[DFT (PBEsol)] Pb3ZnSTe3 in #38: volume = 30.9 Å³/atom
[r2SCAN+D3(BJ)-ATM] (100) TiSiSb surface in #129, 5.4 Å film: work function = 4.38 eV
[r2SCAN meta-GGA] LaRuGe in P4/nmm, (100) surface, 17.2 Å film: mean distance to the nearest neighbour = 2.637 Å, distance between the film's outermost nuclei = 15.82 Å, shortest distance between two atoms = 2.465 Å
[rev-vdW-DF2] Ge4SSe3 in Cmc21, sheet, 1 layer: ionization energy = 4.75 eV
[HLE17] HfSnS4 in #15: computed smallest direct gap = 1.333 eV
[HSE06 hybrid DFT] La3InO3 in #12, neutral indium vacancy defect (Vac(In)), 28-atom cell, from the pure elements (remark: doubtful: it includes the strain energy of another functional's geometry): defect formation energy = 1.89 eV
[r2SCAN meta-GGA] Ag8SbAs2 in #12: energy of formation = 0.11 eV/atom
[r2SCAN+D3(BJ)] Sn2WMo2S10 in #8, free-standing 2D crystal, 2 layers: cleavage energy = 0.40 J/m2
[HSE06 hybrid DFT] Sc3Zr5N8 in #166, carbon-on-nitrogen substitution (C(N)) (next to 3 Sc and 3 Zr), 1 in 16: substitution energy = 1.80 eV
[DFT (PBEsol)] Ti3MoC2N2 in #5: density of states within about 0.4 eV of the Fermi level = 0.376 states/eV per atom
[HSE06+D3(BJ)] TaNi2Te2 in #62, free-standing 2D crystal, 2 layers: computed band gap = 0.00 eV
[rVV10] SnGeSe2 in P21/c, sheet, 2 layers: cleavage energy = 0.54 J/m2